crystal & symmetry & method & density of states within about 0.2 eV of the Fermi level [states/eV per atom] \\
\hline
CaPtSiGe2 & I4mm & r2SCAN & 0.310 \\
CaNiSiGe2 & I4mm & TM & 0.323 \\